Formula & System & Functional & Remark & Hf 4f7/2 CEBE (vs. vacuum, calibrated to one measured line) [eV] \\
\hline
amorphous HfO$_{2}$ bearing 6.7 fluorine atoms per square nanometer & surface Hf atom (bonded to 3 O and 4 F; 2.7 Å below the surface's top heavy atom) & r²SCAN ΔSCF on r²SCAN+rVV10 geometries & its lab check passed, but had no case like this; one small patch, and a learned potential made the glass; the surface is metastable, as it has a lower form; its calibration, in a metal, may not carry over; less sure for a transition metal in a compound & 22.87 \\